Computed values

Calculations on In$_3$GaP$_3$As [Amm2, No. 38] with r²SCAN yield a frequency of the lowest Γ-point optical mode (negative values denote imaginary frequencies) of 54.65 cm^-1.